Simulation summary

LuMo6S8 (R-3) | isotropic Eliashberg theory in PBEsol | Tc (isotropic Migdal–Eliashberg) 1.8 K; vs experiment: superconducting temperature = 2.1 K